Calculated properties

Calculations on AlH3(N(CH3)3) adsorbed on Ru(0001) precovered with 2.5 acac per nm² (1.59 nm² cell, acac: acetylacetonate) with rev-vdW-DF2 yield a minimum bond length from adsorbed-species aluminum to surface ruthenium of 2.42 angstrom, a minimum bond length from adsorbed-species hydrogen to surface ruthenium of 1.70 angstrom, an intra-adsorbate Al–N bond length of 2.04 angstrom, an intra-adsorbate C–N bond length of 1.49 angstrom and a longest aluminum-hydrogen bond length in the adsorbate of 1.81 angstrom.